Relaxed structures from a DFT study of Si at the coincidence interface of Rh(111) with TiN(001)

They can include metastable forms and reference structures, such as a clean host or a free molecule. Learned potentials proposed many of the starting structures, and made any amorphous part.

A periodic cell (N44Rh95SiTi44), relaxed in r2SCAN with the first 38 atoms held:
184
Lattice="-2.6874 9.3093 0 -10.7495 0 0 0.4083 1.3822 21.9983" pbc="T T T"
N -6.881 10.196 18.382
Ti -6.222 1.343 18.542
N -8.317 1.757 18.542
N -1.761 2.547 18.546
Ti -3.831 2.932 18.534
N -5.904 3.469 18.491
Ti -7.936 3.831 18.547
N -10.029 4.297 18.529
N -3.457 5.067 18.523
Ti -5.543 5.539 18.524
N -7.606 6.022 18.494
N -11.761 6.814 18.474
N -5.158 7.612 18.507
Ti -7.256 8.15 18.543
N -9.307 8.539 18.509
Ti -4.852 9.744 18.547
Ti -10.439 2.173 18.62
Ti -1.404 4.754 18.635
Ti -9.648 6.369 18.592
Ti -3.11 7.27 18.577
Ti -11.348 8.917 18.623
N -2.752 9.334 18.558
Rh -2.211 2.111 20.636
Rh -3.568 4.478 20.612
Rh -7.611 6.613 20.608
Rh -4.902 6.829 20.635
Rh -8.946 8.991 20.632
Rh -7.676 2.021 20.659
Rh -6.253 4.283 20.658
Rh -3.489 9.085 20.696
Rh -4.891 2.052 20.825
Rh -9.053 4.38 20.77
Rh -6.227 9.084 20.819
Rh -2.175 6.724 20.885
Rh -10.283 2.064 21.022
Rh -0.878 4.394 21.004
Rh -10.323 6.718 20.964
Rh -11.631 9.037 21.001
Rh -6.69 4.531 0.895
Rh -8.049 6.853 0.942
Rh -9.405 9.182 0.947
Rh -8.05 2.215 0.962
Rh -5.344 2.226 0.958
Rh -2.685 2.231 1.025
Rh -9.369 4.552 1.044
Rh -4.016 4.58 0.959
Rh -5.34 6.899 0.971
Rh -6.69 9.217 0.985
Rh -10.7 6.891 1.122
Rh -2.655 6.867 1.102
Rh -4.018 9.198 1.06
Rh -10.702 2.225 1.16
Rh -1.304 4.543 1.153
Rh -12.036 9.216 1.151
Rh -5.368 3.769 3.132
Rh -6.705 6.087 3.142
Rh -6.696 1.437 3.172
Rh -4.033 1.439 3.171
Rh -1.331 1.442 3.237
Rh -8.02 3.766 3.179
Rh -2.692 3.77 3.219
Rh -9.353 6.1 3.247
Rh -4.036 6.099 3.191
Rh -8.049 8.416 3.17
Rh -5.372 8.427 3.178
Rh -2.656 8.424 3.244
Rh -9.351 1.452 3.287
Rh -10.693 3.78 3.285
Rh -12.048 6.101 3.275
Rh -10.7 8.432 3.276
Rh -5.379 5.316 5.349
Rh -10.715 0.663 5.416
Rh -5.383 0.655 5.391
Rh -2.684 0.654 5.364
Rh -6.719 2.975 5.408
Rh -4.042 2.983 5.364
Rh -1.314 2.993 5.39
Rh -2.664 5.317 5.375
Rh -6.725 7.645 5.362
Rh -4.011 7.641 5.361
Rh -8.026 0.665 5.496
Rh -9.364 3.005 5.479
Rh -10.703 5.335 5.473
Rh -8.039 5.33 5.453
Rh -9.356 7.636 5.519
Rh -12.047 7.66 5.456
Rh -2.687 2.206 7.505
Rh -4.032 4.55 7.493
Rh -1.336 4.531 7.548
Rh -5.404 6.885 7.483
Rh -2.686 6.852 7.535
Rh -6.757 9.174 7.535
Rh -4.028 9.184 7.518
Rh -10.748 2.215 7.573
Rh -5.386 2.196 7.568
Rh -6.701 4.526 7.565
Rh -12.074 9.199 7.636
Rh -8.025 2.24 7.733
Rh -10.721 6.88 7.727
Si -8.101 6.862 7.715
Rh -9.326 4.621 7.751
Rh -9.364 9.143 7.793
Rh -1.359 1.427 9.747
Rh -4.012 1.453 9.693
Rh -5.344 3.777 9.718
Rh -2.707 3.758 9.713
Rh -6.762 6.107 9.663
Rh -4.089 6.086 9.688
Rh -5.395 8.408 9.682
Rh -9.486 1.431 9.792
Rh -10.839 3.737 9.759
Rh -1.46 6.051 9.775
Rh -2.757 8.396 9.766
Rh -8.008 8.398 9.998
Rh -6.683 1.428 10.073
Rh -8.099 3.768 10.103
Rh -9.515 6.097 10.112
Rh -10.86 8.461 10.056
Ti -1.73 2.64 12.02
Ti -3.433 5.093 11.968
Ti -5.108 7.586 11.997
Ti -4.128 0.838 12.069
Ti -8.37 1.758 12.121
Ti -5.869 3.417 12.092
Ti -10.073 4.265 12.113
Ti -7.594 5.967 12.102
Ti -11.802 6.843 12.093
Ti -2.743 9.448 12.082
N -6.269 1.329 12.187
N -7.968 3.857 12.212
N -9.672 6.377 12.215
N -7.245 8.073 12.165
Ti -9.332 8.532 12.176
N -11.379 8.917 12.18
N -10.421 2.187 12.318
N -3.805 3.005 12.3
N -1.379 4.708 12.333
N -5.515 5.532 12.289
N -3.08 7.233 12.304
N -4.783 9.781 12.28
N -6.867 10.198 14.241
Ti -6.266 1.329 14.292
N -8.34 1.74 14.276
Ti -10.423 2.172 14.336
N -1.739 2.586 14.309
Ti -3.797 3.003 14.283
N -5.891 3.431 14.267
Ti -7.974 3.862 14.311
N -10.052 4.283 14.291
Ti -1.381 4.724 14.311
N -3.447 5.12 14.31
Ti -5.512 5.542 14.288
N -7.603 5.971 14.262
Ti -9.687 6.382 14.3
N -11.76 6.821 14.28
Ti -3.092 7.247 14.294
N -5.159 7.659 14.269
Ti -7.23 8.079 14.284
N -9.317 8.511 14.264
Ti -11.404 8.924 14.318
N -2.716 9.358 14.286
Ti -4.78 9.77 14.288
N -6.266 1.327 16.414
Ti -8.344 1.736 16.412
Ti -1.739 2.582 16.442
N -3.817 3.004 16.434
Ti -5.896 3.449 16.386
N -7.973 3.862 16.432
Ti -10.049 4.277 16.438
Ti -3.442 5.107 16.446
N -5.526 5.546 16.434
Ti -7.609 6.004 16.393
N -9.681 6.402 16.434
Ti -11.76 6.82 16.436
Ti -5.158 7.638 16.405
N -7.237 8.09 16.415
Ti -9.318 8.528 16.377
Ti -2.721 9.356 16.432
N -4.793 9.767 16.438
Ti -6.866 10.187 16.358
N -10.415 2.161 16.482
N -1.374 4.692 16.479
N -3.085 7.231 16.458
N -11.395 8.939 16.451

A periodic cell (N44Rh95SiTi44), relaxed in r2SCAN with the first 38 atoms held:
184
Lattice="-2.6874 9.3093 0 -10.7495 0 0 0.4083 1.3822 21.9983" pbc="T T T"
N -6.881 10.196 18.382
Ti -6.222 1.343 18.542
N -8.317 1.757 18.542
N -1.761 2.547 18.546
Ti -3.831 2.932 18.534
N -5.904 3.469 18.491
Ti -7.936 3.831 18.547
N -10.029 4.297 18.529
N -3.457 5.067 18.523
Ti -5.543 5.539 18.524
N -7.606 6.022 18.494
N -11.761 6.814 18.474
N -5.158 7.612 18.507
Ti -7.256 8.15 18.543
N -9.307 8.539 18.509
Ti -4.852 9.744 18.547
Ti -10.439 2.173 18.62
Ti -1.404 4.754 18.635
Ti -9.648 6.369 18.592
Ti -3.11 7.27 18.577
Ti -11.348 8.917 18.623
N -2.752 9.334 18.558
Rh -2.211 2.111 20.636
Rh -3.568 4.478 20.612
Rh -7.611 6.613 20.608
Rh -4.902 6.829 20.635
Rh -8.946 8.991 20.632
Rh -7.676 2.021 20.659
Rh -6.253 4.283 20.658
Rh -3.489 9.085 20.696
Rh -4.891 2.052 20.825
Rh -9.053 4.38 20.77
Rh -6.227 9.084 20.819
Rh -2.175 6.724 20.885
Rh -10.283 2.064 21.022
Rh -0.878 4.394 21.004
Rh -10.323 6.718 20.964
Rh -11.631 9.037 21.001
Rh -6.694 4.523 0.895
Rh -8.052 6.852 0.947
Rh -8.054 2.206 0.959
Rh -5.353 2.219 0.969
Rh -2.69 2.223 1.023
Rh -4.022 4.574 0.959
Rh -5.344 6.894 0.975
Rh -9.41 9.178 0.953
Rh -6.692 9.211 0.987
Rh -9.373 4.546 1.054
Rh -10.709 6.888 1.126
Rh -2.663 6.865 1.104
Rh -4.02 9.194 1.057
Rh -10.704 2.215 1.161
Rh -1.31 4.536 1.157
Rh -12.047 9.212 1.15
Rh -5.371 3.756 3.142
Rh -6.71 6.073 3.145
Rh -6.699 1.435 3.188
Rh -4.041 1.432 3.176
Rh -1.341 1.432 3.239
Rh -8.031 3.765 3.186
Rh -2.693 3.764 3.211
Rh -9.365 6.094 3.248
Rh -4.041 6.087 3.197
Rh -8.052 8.405 3.169
Rh -5.384 8.415 3.189
Rh -9.351 1.444 3.292
Rh -10.699 3.767 3.283
Rh -12.055 6.095 3.273
Rh -10.702 8.427 3.283
Rh -2.667 8.413 3.253
Rh -2.688 0.644 5.368
Rh -10.723 0.66 5.421
Rh -5.386 0.667 5.428
Rh -4.042 2.976 5.373
Rh -1.323 2.984 5.391
Rh -8.06 5.307 5.444
Rh -5.39 5.307 5.354
Rh -2.67 5.3 5.373
Rh -6.742 7.63 5.376
Rh -4.02 7.625 5.374
Rh -8.031 0.656 5.498
Rh -9.367 2.986 5.487
Rh -6.701 2.963 5.452
Rh -10.718 5.314 5.476
Rh -12.057 7.648 5.459
Rh -9.388 7.636 5.5
Si -5.448 2.169 7.548
Rh -2.704 2.195 7.503
Rh -4.054 4.522 7.49
Rh -2.686 6.834 7.542
Rh -5.387 6.861 7.504
Rh -6.737 9.196 7.529
Rh -4.029 9.166 7.529
Rh -10.762 2.193 7.588
Rh -6.722 4.521 7.581
Rh -1.349 4.52 7.556
Rh -12.087 9.178 7.643
Rh -9.372 4.534 7.726
Rh -10.744 6.866 7.717
Rh -8.068 6.858 7.687
Rh -7.981 2.199 7.762
Rh -9.365 9.19 7.792
Rh -4.068 1.434 9.63
Rh -5.364 3.681 9.637
Rh -2.723 3.718 9.732
Rh -4.07 6.042 9.696
Rh -5.384 8.381 9.679
Rh -9.504 1.394 9.812
Rh -1.382 1.385 9.784
Rh -10.847 3.705 9.765
Rh -6.672 6.035 9.774
Rh -1.446 6.021 9.781
Rh -2.754 8.363 9.783
Rh -10.864 8.42 10.047
Rh -7.977 8.351 10.028
Rh -6.716 1.375 10.083
Rh -8.095 3.725 10.1
Rh -9.478 6.084 10.093
Ti -1.72 2.653 12.05
Ti -3.423 5.104 11.986
Ti -5.109 7.585 12.007
Ti -4.128 0.847 12.064
Ti -8.373 1.761 12.126
Ti -5.872 3.427 12.102
Ti -10.07 4.272 12.105
Ti -7.606 5.974 12.116
Ti -11.794 6.843 12.098
Ti -2.737 9.449 12.092
N -6.264 1.336 12.193
N -7.968 3.861 12.211
N -9.675 6.375 12.203
N -7.248 8.087 12.163
Ti -9.336 8.541 12.168
N -11.377 8.92 12.18
N -4.782 9.797 12.241
N -10.415 2.189 12.319
N -3.806 3.012 12.284
N -1.372 4.716 12.335
N -5.508 5.52 12.27
N -3.078 7.241 12.297
N -6.865 10.202 14.234
Ti -6.263 1.33 14.288
N -8.339 1.743 14.278
Ti -10.421 2.177 14.338
N -1.738 2.59 14.301
Ti -3.799 3.007 14.28
N -5.89 3.435 14.262
Ti -7.973 3.859 14.312
N -10.049 4.286 14.292
Ti -1.38 4.728 14.315
N -3.446 5.125 14.306
Ti -5.515 5.549 14.287
N -7.603 5.974 14.261
Ti -9.685 6.382 14.305
N -11.759 6.825 14.278
Ti -3.089 7.251 14.293
N -5.158 7.664 14.257
Ti -7.232 8.09 14.28
N -9.317 8.514 14.262
Ti -11.401 8.926 14.318
N -2.716 9.362 14.283
Ti -4.781 9.774 14.282
N -6.265 1.328 16.413
Ti -8.344 1.737 16.412
Ti -1.741 2.583 16.437
N -3.816 3.006 16.431
Ti -5.894 3.452 16.383
N -7.972 3.864 16.432
Ti -10.049 4.28 16.439
Ti -3.443 5.108 16.442
N -5.525 5.547 16.431
Ti -7.61 6.006 16.39
N -9.681 6.404 16.434
Ti -11.759 6.821 16.435
Ti -5.157 7.639 16.399
N -7.237 8.092 16.412
Ti -9.318 8.529 16.378
Ti -2.721 9.357 16.428
N -4.793 9.769 16.432
Ti -6.865 10.191 16.355
N -10.415 2.162 16.481
N -1.372 4.694 16.479
N -3.085 7.233 16.456
N -11.395 8.941 16.451

A periodic cell (N44Rh95SiTi44), relaxed in r2SCAN with the first 38 atoms held:
184
Lattice="-2.6874 9.3093 0 -10.7495 0 0 0.4083 1.3822 21.9983" pbc="T T T"
N -6.881 10.196 18.382
Ti -6.222 1.343 18.542
N -8.317 1.757 18.542
N -1.761 2.547 18.546
Ti -3.831 2.932 18.534
N -5.904 3.469 18.491
Ti -7.936 3.831 18.547
N -10.029 4.297 18.529
N -3.457 5.067 18.523
Ti -5.543 5.539 18.524
N -7.606 6.022 18.494
N -11.761 6.814 18.474
N -5.158 7.612 18.507
Ti -7.256 8.15 18.543
N -9.307 8.539 18.509
Ti -4.852 9.744 18.547
Ti -10.439 2.173 18.62
Ti -1.404 4.754 18.635
Ti -9.648 6.369 18.592
Ti -3.11 7.27 18.577
Ti -11.348 8.917 18.623
N -2.752 9.334 18.558
Rh -2.211 2.111 20.636
Rh -3.568 4.478 20.612
Rh -7.611 6.613 20.608
Rh -4.902 6.829 20.635
Rh -8.946 8.991 20.632
Rh -7.676 2.021 20.659
Rh -6.253 4.283 20.658
Rh -3.489 9.085 20.696
Rh -4.891 2.052 20.825
Rh -9.053 4.38 20.77
Rh -6.227 9.084 20.819
Rh -2.175 6.724 20.885
Rh -10.283 2.064 21.022
Rh -0.878 4.394 21.004
Rh -10.323 6.718 20.964
Rh -11.631 9.037 21.001
Rh -6.699 4.524 0.907
Rh -8.057 6.847 0.932
Rh -8.058 2.208 0.956
Rh -5.351 2.222 0.958
Rh -2.69 2.225 1.024
Rh -9.374 4.543 1.05
Rh -4.024 4.574 0.956
Rh -5.349 6.895 0.974
Rh -9.412 9.18 0.96
Rh -6.696 9.21 0.988
Rh -10.706 6.886 1.131
Rh -2.667 6.863 1.106
Rh -4.023 9.196 1.055
Rh -10.707 2.219 1.161
Rh -1.308 4.536 1.155
Rh -12.052 9.213 1.152
Rh -5.377 3.761 3.134
Rh -6.717 6.076 3.146
Rh -6.706 1.432 3.168
Rh -4.045 1.433 3.171
Rh -1.344 1.431 3.239
Rh -8.029 3.763 3.202
Rh -2.702 3.763 3.219
Rh -9.371 6.093 3.245
Rh -4.042 6.092 3.187
Rh -8.059 8.405 3.172
Rh -5.386 8.413 3.187
Rh -9.357 1.447 3.292
Rh -10.703 3.769 3.289
Rh -12.059 6.093 3.273
Rh -10.712 8.426 3.284
Rh -2.669 8.417 3.252
Rh -5.402 0.644 5.39
Rh -2.697 0.642 5.37
Rh -10.729 0.659 5.422
Rh -6.723 2.994 5.439
Rh -4.048 2.977 5.357
Rh -1.329 2.983 5.395
Rh -5.39 5.308 5.354
Rh -2.675 5.308 5.374
Rh -6.744 7.635 5.365
Rh -4.026 7.624 5.367
Rh -8.042 0.66 5.504
Rh -9.375 2.991 5.484
Rh -10.716 5.321 5.485
Rh -8.034 5.296 5.485
Rh -12.069 7.643 5.459
Rh -9.402 7.639 5.495
Rh -5.388 2.193 7.542
Rh -2.698 2.194 7.509
Rh -4.071 4.534 7.484
Rh -5.423 6.843 7.493
Rh -2.703 6.839 7.541
Rh -6.747 9.18 7.535
Rh -4.043 9.159 7.53
Rh -10.759 2.194 7.584
Si -6.789 4.484 7.609
Rh -1.365 4.516 7.558
Rh -12.109 9.176 7.642
Rh -9.354 4.539 7.749
Rh -10.744 6.872 7.72
Rh -8.074 6.852 7.657
Rh -8.007 2.244 7.767
Rh -9.402 9.189 7.775
Rh -5.413 3.752 9.641
Rh -4.033 1.421 9.684
Rh -2.74 3.725 9.728
Rh -6.721 5.995 9.7
Rh -4.095 6.042 9.697
Rh -5.407 8.376 9.679
Rh -9.515 1.393 9.811
Rh -1.384 1.397 9.765
Rh -10.873 3.706 9.773
Rh -1.459 6.026 9.773
Rh -2.774 8.361 9.794
Rh -7.994 8.345 10
Rh -10.865 8.43 10.039
Rh -6.698 1.396 10.086
Rh -8.147 3.71 10.11
Rh -9.495 6.079 10.106
Ti -1.724 2.644 12.038
Ti -3.425 5.107 11.993
Ti -5.099 7.6 12.004
Ti -4.129 0.838 12.063
Ti -8.372 1.756 12.128
Ti -5.869 3.421 12.093
Ti -10.072 4.27 12.111
Ti -7.597 5.982 12.119
Ti -11.796 6.846 12.096
Ti -2.736 9.449 12.09
N -6.266 1.331 12.188
N -7.961 3.863 12.217
N -9.672 6.377 12.207
N -7.241 8.077 12.16
Ti -9.334 8.537 12.16
N -11.377 8.92 12.181
N -10.416 2.189 12.315
N -3.811 3.019 12.274
N -1.374 4.714 12.332
N -5.512 5.534 12.281
N -3.073 7.242 12.299
N -4.78 9.786 12.273
N -6.866 10.202 14.236
Ti -6.264 1.332 14.29
N -8.338 1.742 14.278
Ti -10.42 2.177 14.339
N -1.739 2.59 14.301
Ti -3.797 3.006 14.279
N -5.89 3.434 14.262
Ti -7.973 3.861 14.307
N -10.05 4.286 14.292
Ti -1.38 4.728 14.312
N -3.445 5.124 14.305
Ti -5.516 5.547 14.287
N -7.603 5.975 14.263
Ti -9.685 6.382 14.302
N -11.758 6.824 14.278
Ti -3.089 7.252 14.297
N -5.157 7.664 14.266
Ti -7.231 8.087 14.284
N -9.315 8.513 14.259
Ti -11.399 8.924 14.319
N -2.714 9.362 14.287
Ti -4.779 9.774 14.286
N -6.265 1.328 16.412
Ti -8.343 1.736 16.411
Ti -1.74 2.583 16.438
N -3.817 3.006 16.43
Ti -5.894 3.453 16.384
N -7.972 3.863 16.432
Ti -10.049 4.278 16.44
Ti -3.443 5.108 16.441
N -5.525 5.547 16.433
Ti -7.608 6.006 16.39
N -9.68 6.404 16.434
Ti -11.758 6.822 16.435
Ti -5.158 7.638 16.402
N -7.237 8.092 16.414
Ti -9.318 8.529 16.378
Ti -2.719 9.357 16.431
N -4.793 9.769 16.436
Ti -6.866 10.19 16.356
N -10.415 2.162 16.481
N -1.373 4.693 16.478
N -3.084 7.233 16.457
N -11.394 8.941 16.452

A periodic cell (N44Rh95SiTi44), relaxed in r2SCAN with the first 38 atoms held:
184
Lattice="-2.6874 9.3093 0 -10.7495 0 0 0.4083 1.3822 21.9983" pbc="T T T"
N -6.881 10.196 18.382
Ti -6.222 1.343 18.542
N -8.317 1.757 18.542
N -1.761 2.547 18.546
Ti -3.831 2.932 18.534
N -5.904 3.469 18.491
Ti -7.936 3.831 18.547
N -10.029 4.297 18.529
N -3.457 5.067 18.523
Ti -5.543 5.539 18.524
N -7.606 6.022 18.494
N -11.761 6.814 18.474
N -5.158 7.612 18.507
Ti -7.256 8.15 18.543
N -9.307 8.539 18.509
Ti -4.852 9.744 18.547
Ti -10.439 2.173 18.62
Ti -1.404 4.754 18.635
Ti -9.648 6.369 18.592
Ti -3.11 7.27 18.577
Ti -11.348 8.917 18.623
N -2.752 9.334 18.558
Rh -2.211 2.111 20.636
Rh -3.568 4.478 20.612
Rh -7.611 6.613 20.608
Rh -4.902 6.829 20.635
Rh -8.946 8.991 20.632
Rh -7.676 2.021 20.659
Rh -6.253 4.283 20.658
Rh -3.489 9.085 20.696
Rh -4.891 2.052 20.825
Rh -9.053 4.38 20.77
Rh -6.227 9.084 20.819
Rh -2.175 6.724 20.885
Rh -10.283 2.064 21.022
Rh -0.878 4.394 21.004
Rh -10.323 6.718 20.964
Rh -11.631 9.037 21.001
Rh -6.69 4.528 0.897
Rh -8.051 6.854 0.947
Rh -8.048 2.213 0.959
Rh -5.345 2.225 0.96
Rh -2.686 2.229 1.021
Rh -9.366 4.549 1.044
Rh -4.016 4.578 0.956
Rh -5.338 6.897 0.979
Rh -9.403 9.184 0.957
Rh -6.69 9.214 0.99
Rh -10.701 6.893 1.121
Rh -2.655 6.868 1.103
Rh -12.038 9.217 1.147
Rh -4.015 9.2 1.06
Rh -10.696 2.225 1.159
Rh -1.302 4.543 1.156
Rh -5.362 3.771 3.135
Rh -6.704 6.087 3.145
Rh -6.693 1.443 3.179
Rh -4.028 1.442 3.171
Rh -1.333 1.43 3.223
Rh -8.022 3.774 3.194
Rh -2.688 3.768 3.216
Rh -9.35 6.102 3.238
Rh -4.039 6.1 3.185
Rh -8.045 8.419 3.186
Rh -5.376 8.419 3.187
Rh -9.349 1.452 3.285
Rh -10.698 3.781 3.285
Rh -12.048 6.093 3.276
Rh -10.695 8.428 3.279
Rh -2.656 8.415 3.25
Rh -10.718 0.67 5.41
Rh -5.376 0.66 5.406
Rh -2.679 0.653 5.364
Rh -6.714 2.988 5.427
Rh -4.046 2.985 5.361
Rh -1.319 3.002 5.395
Rh -8.048 5.321 5.448
Rh -5.381 5.323 5.357
Rh -2.663 5.305 5.382
Rh -6.724 7.641 5.386
Rh -4.008 7.636 5.372
Rh -12.05 7.66 5.446
Rh -8.025 0.664 5.493
Rh -9.359 3.002 5.465
Rh -10.735 5.317 5.526
Rh -9.376 7.643 5.497
Rh -2.669 2.221 7.491
Rh -4.022 4.542 7.486
Si -1.333 4.521 7.503
Rh -2.634 6.811 7.534
Rh -5.356 6.882 7.506
Rh -4.008 9.194 7.517
Rh -5.375 2.198 7.581
Rh -10.748 2.258 7.561
Rh -6.706 4.533 7.612
Rh -12.073 9.198 7.63
Rh -6.72 9.2 7.552
Rh -8.015 2.225 7.734
Rh -9.355 4.567 7.715
Rh -10.728 6.887 7.715
Rh -8.041 6.871 7.691
Rh -9.37 9.189 7.782
Rh -2.631 3.783 9.62
Rh -1.317 1.438 9.739
Rh -3.964 1.461 9.706
Rh -10.807 3.77 9.72
Rh -5.288 3.765 9.735
Rh -4.023 6.084 9.699
Rh -5.341 8.418 9.682
Rh -9.458 1.439 9.793
Rh -1.389 6.045 9.758
Rh -6.633 6.066 9.783
Rh -2.709 8.403 9.759
Rh -7.947 8.378 10.016
Rh -10.821 8.468 10.043
Rh -6.643 1.424 10.072
Rh -8.05 3.758 10.089
Rh -9.449 6.112 10.099
Ti -1.739 2.634 12.006
Ti -3.44 5.079 11.974
Ti -5.112 7.579 12.014
Ti -4.131 0.84 12.078
Ti -8.368 1.755 12.118
Ti -5.875 3.426 12.106
Ti -10.075 4.262 12.101
Ti -7.601 5.97 12.117
Ti -11.809 6.852 12.092
Ti -2.748 9.45 12.068
N -6.27 1.329 12.187
N -7.972 3.854 12.207
N -9.675 6.372 12.201
N -7.249 8.084 12.166
Ti -9.33 8.529 12.167
N -11.382 8.92 12.176
N -10.425 2.193 12.312
N -3.799 3.006 12.293
N -1.384 4.705 12.322
N -5.514 5.526 12.292
N -3.079 7.234 12.295
N -4.787 9.779 12.284
N -6.869 10.198 14.242
Ti -6.268 1.329 14.291
N -8.342 1.739 14.274
Ti -10.426 2.171 14.33
N -1.74 2.584 14.309
Ti -3.798 3.001 14.284
N -5.893 3.429 14.266
Ti -7.981 3.858 14.311
N -10.055 4.283 14.286
Ti -1.381 4.721 14.302
N -3.448 5.12 14.308
Ti -5.515 5.542 14.295
N -7.607 5.971 14.264
Ti -9.691 6.379 14.297
N -11.761 6.821 14.273
Ti -3.093 7.245 14.293
N -5.16 7.658 14.266
Ti -7.233 8.083 14.287
N -9.32 8.51 14.261
Ti -11.405 8.923 14.312
N -2.716 9.358 14.283
Ti -4.778 9.77 14.287
N -6.267 1.326 16.413
Ti -8.346 1.736 16.41
Ti -1.74 2.583 16.441
N -3.817 3.004 16.434
Ti -5.898 3.449 16.384
N -7.975 3.861 16.432
Ti -10.051 4.277 16.436
Ti -3.44 5.106 16.442
N -5.527 5.545 16.435
Ti -7.612 6.003 16.391
N -9.683 6.402 16.432
Ti -11.761 6.818 16.432
Ti -5.157 7.637 16.403
N -7.239 8.09 16.415
Ti -9.32 8.528 16.377
N -11.396 8.939 16.45
Ti -2.721 9.355 16.432
N -4.794 9.767 16.438
Ti -6.867 10.188 16.359
N -10.416 2.16 16.48
N -1.374 4.691 16.477
N -3.085 7.231 16.457

A periodic cell (N44Rh95SiTi44), relaxed in r2SCAN with the first 38 atoms held:
184
Lattice="-2.6874 9.3093 0 -10.7495 0 0 0.4083 1.3822 21.9983" pbc="T T T"
N -6.881 10.196 18.382
Ti -6.222 1.343 18.542
N -8.317 1.757 18.542
N -1.761 2.547 18.546
Ti -3.831 2.932 18.534
N -5.904 3.469 18.491
Ti -7.936 3.831 18.547
N -10.029 4.297 18.529
N -3.457 5.067 18.523
Ti -5.543 5.539 18.524
N -7.606 6.022 18.494
N -11.761 6.814 18.474
N -5.158 7.612 18.507
Ti -7.256 8.15 18.543
N -9.307 8.539 18.509
Ti -4.852 9.744 18.547
Ti -10.439 2.173 18.62
Ti -1.404 4.754 18.635
Ti -9.648 6.369 18.592
Ti -3.11 7.27 18.577
Ti -11.348 8.917 18.623
N -2.752 9.334 18.558
Rh -2.211 2.111 20.636
Rh -3.568 4.478 20.612
Rh -7.611 6.613 20.608
Rh -4.902 6.829 20.635
Rh -8.946 8.991 20.632
Rh -7.676 2.021 20.659
Rh -6.253 4.283 20.658
Rh -3.489 9.085 20.696
Rh -4.891 2.052 20.825
Rh -9.053 4.38 20.77
Rh -6.227 9.084 20.819
Rh -2.175 6.724 20.885
Rh -10.283 2.064 21.022
Rh -0.878 4.394 21.004
Rh -10.323 6.718 20.964
Rh -11.631 9.037 21.001
Rh -6.675 4.521 0.896
Rh -8.035 6.844 0.936
Rh -8.034 2.204 0.957
Rh -5.33 2.219 0.955
Rh -2.672 2.219 1.025
Rh -9.353 4.541 1.035
Rh -4.004 4.571 0.957
Rh -5.329 6.891 0.969
Rh -9.39 9.173 0.952
Rh -6.676 9.208 0.982
Rh -1.291 4.533 1.147
Rh -10.687 6.885 1.114
Rh -2.647 6.859 1.099
Rh -12.027 9.208 1.14
Rh -4.004 9.188 1.053
Rh -10.685 2.216 1.153
Rh -5.345 3.758 3.132
Rh -6.683 6.074 3.143
Rh -6.669 1.431 3.166
Rh -4.008 1.428 3.164
Rh -1.316 1.424 3.22
Rh -7.998 3.761 3.183
Rh -2.675 3.757 3.212
Rh -9.334 6.083 3.229
Rh -4.019 6.084 3.19
Rh -8.024 8.401 3.173
Rh -5.359 8.406 3.182
Rh -2.645 8.408 3.238
Rh -9.322 1.439 3.274
Rh -10.674 3.757 3.267
Rh -12.036 6.084 3.258
Rh -10.676 8.416 3.267
Rh -5.337 0.648 5.368
Rh -2.657 0.636 5.361
Rh -10.703 0.657 5.378
Rh -6.686 2.965 5.416
Rh -4.014 2.972 5.364
Rh -1.297 2.968 5.373
Rh -10.685 5.296 5.423
Rh -8.019 5.3 5.439
Rh -5.361 5.3 5.361
Rh -2.641 5.296 5.367
Rh -12.027 7.639 5.422
Rh -6.704 7.629 5.382
Rh -3.987 7.62 5.366
Rh -7.991 0.649 5.463
Rh -9.337 2.977 5.46
Rh -9.349 7.623 5.481
Rh -2.64 2.184 7.5
Rh -3.993 4.527 7.495
Rh -1.295 4.504 7.53
Rh -2.646 6.826 7.527
Rh -5.344 6.864 7.51
Rh -3.969 9.158 7.514
Rh -10.705 2.19 7.556
Rh -5.342 2.177 7.565
Rh -6.685 4.506 7.613
Rh -12.05 9.176 7.591
Rh -6.684 9.181 7.555
Rh -7.988 2.208 7.722
Rh -9.34 4.529 7.693
Rh -10.688 6.832 7.667
Rh -8.008 6.831 7.702
Rh -9.318 9.174 7.724
Si -10.74 8.457 9.521
Rh -3.94 1.424 9.696
Rh -1.259 1.389 9.737
Rh -5.29 3.717 9.736
Rh -2.644 3.717 9.715
Rh -4.004 6.043 9.693
Rh -5.271 8.393 9.693
Rh -9.404 1.392 9.787
Rh -10.77 3.723 9.757
Rh -6.615 6.031 9.795
Rh -1.401 6.002 9.761
Rh -2.574 8.342 9.796
Rh -6.714 1.241 10.108
Rh -8.05 3.755 10.093
Rh -9.549 6.333 10.135
Rh -7.831 8.365 10.067
Ti -1.736 2.624 12.002
Ti -3.435 5.084 11.974
Ti -5.1 7.589 12.026
Ti -4.152 0.856 12.078
Ti -8.388 1.751 12.137
Ti -5.893 3.437 12.086
Ti -10.091 4.282 12.095
Ti -7.62 5.987 12.133
Ti -11.815 6.883 12.111
Ti -2.721 9.448 12.072
N -6.286 1.336 12.199
N -7.986 3.87 12.206
N -9.692 6.393 12.224
N -7.261 8.096 12.165
Ti -9.394 8.546 12.177
N -10.433 2.197 12.336
N -3.813 3.007 12.306
N -1.389 4.711 12.334
N -5.521 5.535 12.281
N -3.089 7.245 12.297
N -11.405 8.938 12.329
N -4.789 9.793 12.288
N -4.191 0.895 14.244
Ti -6.275 1.337 14.299
N -8.351 1.755 14.295
Ti -10.438 2.189 14.345
N -1.749 2.591 14.316
Ti -3.807 3.008 14.284
N -5.904 3.437 14.267
Ti -7.987 3.869 14.309
N -10.063 4.294 14.293
Ti -1.392 4.725 14.305
N -3.455 5.126 14.309
Ti -5.526 5.548 14.293
N -7.615 5.981 14.264
Ti -9.704 6.395 14.306
N -11.773 6.825 14.287
Ti -3.099 7.247 14.308
N -5.167 7.666 14.266
Ti -7.239 8.095 14.277
N -9.326 8.522 14.267
Ti -11.424 8.946 14.343
N -2.731 9.367 14.306
Ti -4.787 9.776 14.285
N -6.27 1.331 16.417
Ti -8.35 1.743 16.423
Ti -1.745 2.587 16.448
N -3.822 3.008 16.436
Ti -5.901 3.456 16.388
N -7.978 3.867 16.433
Ti -10.055 4.283 16.444
Ti -3.448 5.107 16.445
N -5.529 5.548 16.434
Ti -7.615 6.007 16.39
N -9.686 6.406 16.437
Ti -11.766 6.823 16.44
Ti -5.161 7.639 16.404
N -7.243 8.094 16.411
Ti -9.324 8.532 16.385
Ti -2.727 9.362 16.447
N -4.798 9.771 16.44
Ti -6.869 10.193 16.362
N -10.421 2.166 16.489
N -1.378 4.694 16.48
N -3.091 7.234 16.461
N -11.401 8.944 16.482
